DFT results

Task: estimate the DFT (PBEsol) result for V4O2HF7 (P1).
Answer: bulk modulus 80 GPa

Task: estimate the DFT (PBEsol) result for Sr2Au3Ag (Cm).
Answer: bulk modulus 64 GPa

Task: estimate the DFT (r2SCAN) result for TiTaNi2Si4 (Pmm2).
Answer: bulk modulus 165 GPa

Q: What does MACE-MPA-0 (machine-learned potential) give for YZr3Al8 (P3m1)?
A: The bulk modulus is 116 GPa.

Task: estimate the DFT (LDA) result for Hf2SiAsTe2 (P-4m2).
Answer: bulk modulus 55 GPa

Q: What does MACE-MPA-0 (machine-learned potential) give for Li4SnO4 (Cmcm)?
A: The bulk modulus is 79 GPa.

Task: estimate the DFT (PBEsol) result for MoPtNi2 (I-4m2).
Answer: bulk modulus 276 GPa

Q: What does PET-OMat-S (machine-learned potential) give for Co8InGaAl6 (Fmmm)?
A: The bulk modulus is 168 GPa.